DFT results

Crystal; Space group; Case; Theory; Remark; Substitutional energy [eV]
AuCu I; -; substitutional tin impurity at the gold site, 1 in every 16 substituted; BEEF-vdW; doubtful: it includes the strain energy of another functional's geometry; 0.16
Sr2Ag4ZnAl3; P-4m2, tetragonal; substitutional thallium impurity at the aluminum site (4-fold site), 1 in every 12 substituted; vdW-DF2; doubtful: it includes the strain energy of another functional's geometry; 0.52